According to harmonic transition-state theory on optB88-vdW//rev-vdW-DF2, *CH3C(CH)CH2 → *CH2C(CH)CH2 + *H over Ru(10-15) (remark: the same calculation in rev-vdW-DF2 missed its lab check on barriers) has a log10 of the forward rate constant in s⁻¹ (200 °C) of 12.2, a log10 of the forward rate constant in s⁻¹ (300 °C) of 12.3, a log10 of the forward rate constant in s⁻¹ (400 °C) of 12.3 and a log10 of the backward rate constant in s⁻¹ (300 °C, per site at unit coverages) of 6.3.
According to harmonic transition-state theory on rev-vdW-DF2, breakdown of CCHCH2CHCCCH2CO already adsorbed on iridium (111) into CH2CCCHCH2CHC* and CO* (remark: this method missed its lab check on barriers) has a log10 of the forward rate constant in s⁻¹ (200 °C) of 5.5, a log10 of the forward rate constant in s⁻¹ (300 °C) of 7.0, a log10 of the forward rate constant in s⁻¹ (400 °C) of 8.0 and a log10 of the backward rate constant in s⁻¹ (300 °C, per site at unit coverages) of 1.4.
According to harmonic transition-state theory on r²SCAN+rVV10//rev-vdW-DF2, I ligand loss on Al/Sc-terminated Al3Sc(111) (Al(N(CH3)2)I2* → Al(N(CH3)2)I* + I*) (remark: the same calculation in rev-vdW-DF2 missed its lab check on barriers) has a log10 of the forward rate constant in s⁻¹ (200 °C) of 10.8, a log10 of the forward rate constant in s⁻¹ (300 °C) of 11.1, a log10 of the forward rate constant in s⁻¹ (400 °C) of 11.3, a log10 of the backward rate constant in s⁻¹ (300 °C, per site at unit coverages) of 9.6 and a log10 of the reaction probability per collision from the gas (300 °C) of 0.0.
At the harmonic transition-state theory on RPBE//rev-vdW-DF2 level, the reaction AlH(iPr-amd)* → AlH* + iPr-amd* on Cu(111) (iPr-amd: N,N'-diisopropylacetamidinate) (remark: DFT didn't follow the whole path) shows a log10 of the forward rate constant in s⁻¹ (200 °C) of -11.6, a log10 of the forward rate constant in s⁻¹ (300 °C) of -7.5, a log10 of the forward rate constant in s⁻¹ (400 °C) of -4.6 and a log10 of the backward rate constant in s⁻¹ (300 °C, per site at unit coverages) of 10.4.